First-principles data

| crystal | symmetry | system | method | result | experiment |
|---|---|---|---|---|---|
| Sc2TeS2 | Fddd | (013) surface plane | r²SCAN | surface energy σ 0.41 J/m^2 | - |
| olivine-type TmNaGeO4 | - | - | r²SCAN | bulk modulus 103 GPa | - |
| TiSrN2 | P4/nmm | - | G0W0 from r2SCAN (with r2SCAN's spin-orbit coupling added) | calculated Eg^dir (G0W0+SOC) 2.07 eV; calculated G0W0+SOC direct–fundamental gap difference 0.02 eV | - |
| cubic MgPb2TeO6 | - | - | HSE06 | calculated lowest direct bandgap 4.22 eV | - |
| BiS2 | C2/m | - | HSE06+D3 | magnetization M 0.00 Bohr magnetons per atom | - |
| Ge5Te6 | C2/m | - | HSE06 | calculated band gap 0.29 eV | - |
| cubic PbHfO3 | Pm-3m | - | G0W0 from r2SCAN, with spin-orbit coupling where it matters, averaged at 300 K, over all directions | G₀W₀ mean hole effective mass mh* 1.11 mₑ | - |
| Mo4Nb3Ti2 | P-3m1 | (10-13) surface plane | r2SCAN+rVV10 | electron work function 4.66 eV | - |
| YB12 | Fm-3m | - | r²SCAN | shear elastic modulus 213 GPa; E 484 GPa | - |
| Ni3Co2Th | Cmmm | (201) surface plane | r²SCAN | electron work function 3.98 eV | - |
| Al3Ni4Ta | P4/mmm | - | r2SCAN+rVV10 | density ρ 8.30 g cm⁻³; E_compound − E_competing phases 47 meV atom⁻¹; crystal binding energy relative to isolated atoms 5.41 eV/atom; electronic density of states at the Fermi level N(EF) 0.53 per eV per atom | - |
| Al3NiMg | P21/m | - | r²SCAN | calculated band gap 0.00 eV | - |
| ordered Sc0.25Al0.75N | Amm2 | - | DD-RSH-CAM | calculated band gap 4.92 eV | - |
| chalcopyrite AgGaS2 | I-42d | - | r²SCAN | density ρ 4.66 g cm⁻³; E_compound − E_competing phases -71 meV atom⁻¹; crystal binding energy relative to isolated atoms 3.54 eV/atom | density 4.72 g/cm³ (chalcopyrite, X-ray) |
| ordered Hf0.125Zr0.875 | Immm | - | the bands' velocities (r2SCAN, with PBEsol's spin-orbit correction) | Drude plasma energy at the r2SCAN level, with any correction for the spin-orbit interaction 2.73 eV | - |
| SnZnRb2Te4 | I-42m | - | strained cells' stresses (r2SCAN+rVV10) | longitudinal modulus used as AMSET input 39 GPa | - |